Calculated properties

| crystal | system | method | remark | result |
|---|---|---|---|---|
| gas-phase reaction B(NEt2)3 + H2O → B(NEt2)2(OH) + HNEt2 | - | ωB97M-V//PBE0-D3(BJ) | not checked against measurements | reaction enthalpy at 298 K -30.4 kJ/mol; Gibbs energy of reaction at 298 K and 1 bar -46 kJ/mol; Gibbs energy of reaction at 500 K and 1 bar -59 kJ/mol; Gibbs energy of reaction at 700 K and 1 bar -72 kJ/mol |
| alpha-quartz silicon(IV) oxide | silicon-site vacancy paired with a substitutional tin impurity at the silicon site, charge 0, atom: O with 1 Si at 1.58 Å and 1 Sn at 1.91 Å, 1.9 Å from the defect | r2SCAN meta-GGA | - | Bader charge of O (ground state) -1.46 e; change in the Bader charge of O (from the perfect crystal) 0.16 e |
| tetragonal (P42/nmc) Hf0.5Zr0.5O2 | clamped to the polar phase's (001) plane at 0% biaxial strain, in its own lowest orientation, one quasi-random Hf16Zr16O64 cell | DFT (PBEsol) | not checked against measurements | shortest edge of the pseudocubic cell 5.034 Å; middle edge of the pseudocubic cell 5.054 Å; longest edge of the pseudocubic cell 5.242 Å |
| gas-phase dissociation Fe(CO)3(NMe3) → Fe(CO)3 + NMe3 | - | B2GP-PLYP-D3(BJ)//ωB97X-D3(BJ) | not checked against measurements; spin-contaminated | bond dissociation energy at 0 K 1.04 eV |
| the aqueous cleavage of the Ge-Si bond of GeH(SiH3)(OH)-SiH3 (a cluster model of SiGe) by HF2⁻ | 3 further explicit waters, etchant at 1 mol/L, direct path with no adduct | r²SCAN-D4/SMD//B3LYP-D4 | this method missed its lab check; the change with temperature is unreliable; ωB97M-V's barriers for Ge and SiGe are far above those from measured etch rates | log10 of the Eyring rate per bond in s⁻¹ (80 °C, 1 mol/L of etchant) -8.3 |
| bare (001) surface of C54-TiSi2 | surface Ti atom (bonded to H and 8 Si, and to P of the adsorbate; level with the adsorbate-free surface's top heavy atom) beside reacted PH3 (split into PH2 (on Si and Ti) and H (on Si and Ti)), θ = 0.64 nm⁻² | PBEsol ΔSCF on r²SCAN+rVV10 geometries | its lab check passed, but had no case like this; the thin slab distorts; the surface is metastable, as it has a lower form; its calibration, in a metal, may not carry over; other products may be lower | core-level Ti 2p3/2 binding energy (from the Fermi level, calibrated to one measured line) 453.81 eV |
| amorphous InGaZnO4 (a-InGaZnO4) | O atom (bonded to 1 In, 1 Ga and 2 Zn; 3.01 Å from the defect) at an O vacancy (charge +2; the missing O was bonded to 1 In, 1 Ga and 1 Zn; nearest metals Ga at 2.3 Å, In at 2.5 Å, Zn at 2.7 Å, Ga at 2.7 Å and Ga at 3.2 Å) | r2SCAN meta-GGA | such values missed their lab check; a learned potential made the glass | quadrupole coupling C_Q of ¹⁷O -3.17 MHz; field-gradient asymmetry η 0.21 |
| yttrium–gallium co-doped tetragonal Hf0.5Zr0.5O2 (P42/nmc), on 6.25% and 6.25% of cation sites respectively, with 3.12% of O sites vacant as compensation | zero stress, one Hf14Zr14Y2Ga2O62 special quasirandom structure (SQS) | DFT (PBEsol) | not checked against measurements | shortest edge of the pseudocubic cell 5.069 Å; middle edge of the pseudocubic cell 5.080 Å; longest edge of the pseudocubic cell 5.140 Å |
| H-covered Si(100)-p(2×1) with all dimers doubly occupied (one H per dimer Si) | surface Si atom (bonded to H and 2 Si, and to Sn of the adsorbate; 0.1 Å above the adsorbate-free surface's top heavy atom) beside reacted Sn(NMe2)4 (split into C6H18N3Sn (on Si) and C2H6N (on Si)), θ = 0.85 nm⁻² | r²SCAN+rVV10 | other products may be lower | bond length Si-H 1.50 Å; bond length Si-Si 2.36 Å; bond length Si-Sn (to the adsorbate) 2.62 Å |
| monoclinic HfO2(001) on amorphous SiO2 | interstitial Hf (charge -2; 1.1 Å into the amorphous SiO2 from the interface; nearest its centre are Hf at 0.0 Å, O at 1.9 Å and O at 2.0 Å) in a stack | PBEsol on HSE06 geometries | atoms' shifts narrowly missed their lab check; one small model of the interface; includes a wider rearrangement of the stack; atoms move off their sites | initial-state O 1s binding-energy shift caused by the defect (one atom 1.9 Å from the defect's centre) -1.96 eV; initial-state O 1s binding-energy shift caused by the defect (one atom 2.0 Å from the defect's centre) -1.40 eV; initial-state O 1s binding-energy shift caused by the defect (one atom 2.1 Å from the defect's centre, the lower in value of 2 sorts there) -1.49 eV; initial-state O 1s binding-energy shift caused by the defect (one atom 2.1 Å from the defect's centre, the higher in value of 2 sorts there) -1.23 eV; initial-state O 1s binding-energy shift caused by the defect (one atom 2.2 Å from the defect's centre, the lower in value of 2 sorts there) -1.36 eV; initial-state O 1s binding-energy shift caused by the defect (one atom 2.2 Å from the defect's centre, the higher in value of 2 sorts there) -0.58 eV |
| an isolated pair of neutral Al and Si atoms | lowest electronic state found, classical scattering by the repulsive part of the potential, by centre-of-mass energy | scalar-relativistic CCSD(T) | not checked against measurements | momentum-transfer cross section (at 100 eV) 2.66 Å²; momentum-transfer cross section (at 300 eV) 1.42 Å²; momentum-transfer cross section (at 1000 eV) 0.644 Å²; momentum-transfer cross section (at 3000 eV) 0.253 Å² |
| a single Rh adatom at a B step (with a triangular microfacet), with Ag in every second site of its edge, of Rh(111) | - | DFT (PBEsol) | the same calculation in r2SCAN+rVV10 missed its lab check on barriers; the adatom is metastable, as it's lower once it enters or rearranges the surface; the added element's arrangement is assumed | hopping barrier on the upper terrace 0.242 eV; hopping barrier along the step's foot 0.701 eV; barrier for descending the step by a hop, from its upper edge 1.476 eV; Ehrlich-Schwoebel barrier by a hop (descent saddle less terrace saddle) 1.138 eV; barrier for descending the step by exchange, from its upper edge 0.392 eV; Ehrlich-Schwoebel barrier by exchange (descent saddle less terrace saddle) 0.054 eV |